First-principles data

Crystal, System, Functional, Remark, Minimum log10 ratio of the uptake rate on Ru(0001) to that on SiO2 at 150 °C, Minimum log10 ratio of the uptake rate on Ru(0001) to that on SiO2 at 250 °C, Minimum log10 ratio of the uptake rate on Ru(0001) to that on SiO2 at 350 °C, Upper limit of log10(R_Ru(0001)/R_SiO2) for uptake at 150 °C, Upper limit of log10(R_Ru(0001)/R_SiO2) for uptake at 250 °C, Upper limit of log10(R_Ru(0001)/R_SiO2) for uptake at 350 °C
bare Ru(0001) versus amorphous SiO2 with 4.1 OH per nm², "initial uptake of tricarbonyl(1,3-cyclohexadiene)ruthenium after the inhibitor acetylacetone (enol) (100 Pa; a layer with a one-molecule gap in each cell wherever it stays), precursor at 10 Pa", transition-state theory on r2SCAN+rVV10 (no better than guessing on published processes), "this method missed its lab check on sticking probabilities; first steps on ideal surfaces, not a film's selectivity; one patch of a glass that a learned potential made; the limits are for a further step that takes 1 s or no time; the slab has a lower form; this approach missed its lab check on selectivity; uptake on Ru(0001) may be too high; uptake on SiO2 may be too low", 4.6, 4.8, 4.9, 12.4, 13.5, 12.0